Calculated properties

Crystal & Space group & System & Theory & Mean density of states in a window of roughly ±0.2 eV centred on E$_{F}$ [states/eV per atom] \\
\hline
(010)-oriented PdPtSi$_{2}$ surface & Pmc2$_{1}$ & 12.0 Å film & WC & 0.452 \\